Q: What does DFT (LDA) give for Ta2Pt2S5Se3 (Pm) (remark: doubtful: it includes the strain energy of another functional's geometry)?
A: The formation energy is -0.7 eV/atom.

Q: What does MACE-MPA-0+D3(BJ) (machine-learned potential) give for HfZr2TiO8 (#21)?
A: The formation energy is -3.5 eV/atom.